Computed values

Compound, Symmetry, System, Functional, Remark, Result
amorphous Si3N4 with 4.3 NH2 and 4.3 NH per nm², -, "reaction Mo(CO)6 → Mo(CO)5* + CO at a full inhibitor layer of butanoic acid (bound by nPrCOOH + NH2* → C4H7O2* + NH3; 4.3 per nm²), less one molecule per cell,, 1.16 nm² cell", r²SCAN+rVV10, not checked against measurements; its edge-sharing tetrahedra may be unusually reactive; one patch of a glass that a learned potential made; the slab has a lower form, "reaction energy to the adsorbed products, relative to the separated reactants 0.85 eV"
free-standing (110) slab of tetragonal (P42/nmc) ZrO2 with 6 cation layers, -, "indexed with a = 3.6 Å, b = 3.6 Å, c = 5.2 Å, coverage of 1 H2O per 26 Å² on each surface", r²SCAN+rVV10, not checked against measurements; it may have no barrier to the lower form; sensitive to the arrangement of H; only metastable; the k-mesh can miss a band edge, "bulk-referenced EA on the higher-vacuum-level side of the slab 2.62 eV; electron affinity χ of the lower-E_vac face, referenced to the bulk conduction band minimum 2.53 eV"
a free-standing (112) film of 8 cation layers cut from tetragonal (P42/nmc) HfO2, -, "indexed on a 3.6 × 3.6 × 5.2 Å cell, with 3 × (O replaced by NH) on each face per 36 Å² cell", r²SCAN+rVV10, not checked against measurements, "surface stress component parallel to the 5.04 Å lattice vector (positive = tensile) -3.67 N/m; transverse surface stress (90° to the 5.04 Å cell axis, tensile > 0) 8.58 N/m; shear surface stress along the 5.04 Å cell edge (absolute value) 0.02 N/m"
InGaZnO4, P2/m, "V_In, Ga and Zn ordered in rows, charge -1, spin 1, on the In site with 6 O at a mean 2.19 Å, about C2h symmetry, nucleus: In with 6 O at 2.12 to 2.28 Å, 3.98 Å from the atom with the most spin, mean of 2 alike", HSE06 hybrid DFT, this charge is never the stable one; the isotropic part lacks core polarization, "A_iso(¹¹⁵In) -2.95 MHz; axial component of the ¹¹⁵In hyperfine tensor, (A∥ − a_iso)/2 -0.13 MHz"
fcc Cu(111) / one sheet of graphene / hcp Ru(0001) junction, -, "layers listed bottom up, coincidence at 16:16:13 surface cells, strain ≤ 1.8%, successive twists 0° then 14° between close-packed directions, zigzag direction for the 2D sheet", r²SCAN+rVV10, an idealized interface, "Bader charge transfer per unit area, bottom Cu (positive when this Cu donates electrons) 0.3 e/nm²; net Bader charge per area of the graphene -2.3 e/nm²; net Bader charge per unit area of the upper Ru 2.0 e/nm²"
interstitial molecular H2 in amorphous In-Ga-Zn-O with In:Ga:Zn of 1:1:2, -, averaged over sites neighbouring voids, DD-PBE0 + transition-state theory with r²SCAN prefactors, a learned potential made the glass; not checked against measurements, "log10 rate constant (s⁻¹) for the lowest-barrier conversion of H2 into one metal-bound H and a hydroxyl, q = 0, T = 100 °C 5.5; log10 rate constant (s⁻¹) for the lowest-barrier conversion of H2 into one metal-bound H and a hydroxyl, q = 0, T = 250 °C 7.3; log10 rate constant (s⁻¹) for the lowest-barrier conversion of H2 into one metal-bound H and a hydroxyl, q = 0, T = 400 °C 8.3"
wz-AlN with a cation-site Ga concentration of 83.3%, -, "zero pressure, one Ga40Al8N48 SQS", DFT-LDA, the same calculation in r2SCAN+rVV10 missed its lab check, optical dielectric constant normal to the c-axis 5.41; εzz^∞ (z ∥ c) 5.58
B4 ZnO, -, "(Na_Zn–Ga_Zn) defect complex, charge 0, atom: O with 1 Ga at 1.83 Å, 2 Zn at 1.97 to 1.98 Å and 1 Na at 2.21 Å, 1.8 Å from the defect", HSE06 ΔSCF on r²SCAN geometries, such values missed their lab check, O 1s core-level shift relative to the perfect crystal 0.18 eV